First-principles data

crystal, system, theory, shortest bond length from Ru to the ligand's carboxyl O [Å], longest bond length from Ru to the ligand's carboxyl O [Å], bond length from Ru to water [Å]
aqueous [Ru(C3H2O4)2(H2O)2]⁻, "octahedral, doublet, ligand bound by 4 carboxyl O; ligand, in any protonation state: malonate", B3LYP-D4/C-PCM with no outer waters, 2.004, 2.024, 2.120